| crystal | space group | case | theory | formation energy per atom [eV atom⁻¹] |
|---|---|---|---|---|
| ThAl4C4 | I4/m | - | r²SCAN+rVV10 | -0.34 |
| DyRe4Al8 | I4/mmm | - | DFT-r2SCAN | -0.21 |
| ordered PdIn0.75Ga0.25 | P31 | - | DFT-r2SCAN | -0.57 |
| RaZn7Sc16O32 | Cm | - | r²SCANh | -3.23 |
| Hf2BC | Cmcm | - | DFT-r2SCAN | -0.94 |
| orthorhombic Ca2Sn | - | - | r²SCAN+rVV10 | -0.78 |
| Cu2AlO4 | Fd-3m | - | DFT-r2SCAN | -1.52 |
| CaPbLaOF5 | P3m1 | - | PBE0 | -3.49 |
| KTa2S4 | Pmmn | - | DFT-r2SCAN | -1.42 |
| Sc6Hf7Ti3AsTe31 | P3m1 | - | DFT-r2SCAN | -0.99 |
| MgB2C2 | Pbcm | - | DFT-r2SCAN | -0.21 |
| Ni2PdTe2 | P21/m | - | DFT-r2SCAN | -0.21 |
| CaBe2Ge2 | I4/mmm | no spin | DFT-r2SCAN | -0.29 |
| NbPo2 | C2/m | - | r²SCAN+rVV10 | -0.25 |
| NaMg26Se26I | F-43m | - | HSEsol | -1.37 |
| AlB2-type YB2 | - | - | r²SCAN+rVV10 | -0.65 |
| β-PdZn | P4/mmm | - | DFT-r2SCAN | -0.60 |
| Co4Ge3As | Pm | no spin | DFT-r2SCAN | -0.11 |
| Li2Ta7C6N2 | P-3m1 | - | DFT-r2SCAN | -0.79 |
| delafossite CuRhO2 | - | - | DFT-r2SCAN | -0.80 |
| Ta3Co2PtAu | Cmmm | - | DFT-r2SCAN | -0.26 |
| SnV2Br6 | P312 | - | r²SCAN+rVV10 | -1.07 |
| V5Ni2Rh | P-4m2 | - | DFT-r2SCAN | -0.26 |
| Ta3Te2 | I4/mmm | - | r²SCAN+rVV10 | -0.29 |
| Pd3AuBi2Sb6 | R-3 | - | DFT-r2SCAN | -0.23 |
| CsTiS2 | Immm | no spin | DFT-r2SCAN | -1.55 |
| CoRuSi2 | P21 | - | DFT-r2SCAN | -0.56 |
| MgBeCl4 | Cmcm | - | r²SCAN+rVV10 | -1.92 |
| Ni4Rh | I4/m | - | DFT-r2SCAN | 0.00 |
| SrMg2N2 | P-3m1 | - | SCAN | -0.90 |
| V14Si5O24 | P-3m1 | - | DFT-r2SCAN | -2.54 |
| GdHf3Ti8O23F | P1 | - | r²SCANh | -3.52 |